Calculated properties

According to r2SCAN, Mo₂PtSe₂Te₄ [No. 187] ((0001) biaxial strain, ε = -1%) has a density of states within about 0.2 eV of the Fermi level of 0.358 states/eV per atom.